amorphous SiO<sub>2</sub> surface with an OH density of 4.1 nm⁻², reaction [C5H13O2Si]* + Ru(tmm)(CO)3 → [C5H13O2Si]Ru(tmm)(CO)2* + CO (Ru(tmm)(CO)3 = tricarbonyl(trimethylenemethane)ruthenium) at a full inhibitor layer of trimethoxy(propyl)silane (bound by Si(nPr)(OMe)3 + H* → SiC5H13O2* + CH4O; 2.8 per nm²), in-plane cell area 1.45 nm² / HSE06-D3(BJ)//r2SCAN+rVV10 (remark: not checked against measurements; an unconfirmed saddle; one patch of a glass that a learned potential made; the slab has a lower form) / ΔE<sub>TS</sub> (vs. separated reactants) 1.36 eV / energy barrier with respect to the adsorbed state 1.81 eV
otherwise H-covered Si(001)-(2×1) with SB steps (rebonded), reaction BH3(g) → BH2* + H* (dissociative adsorption) at the two atoms of the upper terrace's last dimer (bare Si and bare Si), in-plane supercell area 4.73 nm² / rev-vdW-DF2//r2SCAN+rVV10 (remark: r2SCAN+rVV10 missed its lab check on barriers) / activation energy with respect to the adsorbed reactant 0.07 eV / relative energy of the transition state (zero = separated reactants) -1.96 eV / reverse reaction barrier 0.04 eV
the reaction TaBr2* + H* → TaBr* + HBr* on Al-terminated Al3Ta(110) / rev-vdW-DF2 (remark: this method puts whole depositions too far uphill) / reaction energy E<sub>rxn</sub>, non-interacting separate adsorbates 1.80 eV
Co(CO)<sub>3</sub>(NO) on the Al/Co-terminated (110) surface of CoAl / detailed balance with unit sticking on rev-vdW-DF2 (remark: this method missed its lab check on binding energies; some starts fell apart, so it may be short-lived) / desorption rate constant at 200 °C, log10(k/s⁻¹) -11.6 / desorption rate constant at 300 °C, log10(k/s⁻¹) -6.4 / desorption rate constant at 400 °C, log10(k/s⁻¹) -2.8
perovskite SrTiO3 with 3 Hf for Ti in 8 formula units, one quasi-random cell, stress-free, space group P1 / r2SCAN+rVV10 (remark: not checked against measurements) / calculated bandgap 2.8 eV
amorphous HfO<sub>2</sub> surface with an OH density of 6.7 nm⁻², reaction OH* + toluidine → C7H8N* + H2O (toluidine = p-toluidine), lateral cell area 1.19 nm², under 10 Pa of gas / transition-state theory on ωB97M-V//r2SCAN+rVV10 (remark: r2SCAN+rVV10 missed its lab check on sticking probabilities; one patch of a glass that a learned potential made; with estimated vibrations) / log10 of the site-normalized net reaction rate in s⁻¹ at 150 °C, with competing channels neglected -7.0 / log10 of the site-normalized net reaction rate in s⁻¹ at 250 °C, with competing channels neglected -2.7 / log10 of the site-normalized net reaction rate in s⁻¹ at 350 °C, with competing channels neglected -1.5 / log10 of the site-normalized net reaction rate in s⁻¹ at 450 °C, with competing channels neglected -1.1
van der Waals heterostructure of monolayer PtSe<sub>2</sub> on polar monolayer Ga<sub>2</sub>S<sub>3</sub> (α-In<sub>2</sub>Se<sub>3</sub> structure), 1×1 PtSe<sub>2</sub> overlayer on the sixfold side of a 1×1 polar layer strained to match it, polarization directed away from the overlayer / optB86b-vdW (remark: not checked against measurements) / interlayer adhesion energy 22.65 meV/Å² / vertical distance between the nearest atomic planes of adjacent layers 2.800 angstrom / ΔV (vacuum above minus vacuum below) -1.261 V
gas-phase dissociation InEt(hmds) → InEt + hmds, hmds: bis(trimethylsilyl)amido / PBE0-D3(BJ)//ωB97X-D3(BJ) (remark: not checked against measurements) / dissociation energy at 0 K 2.08 eV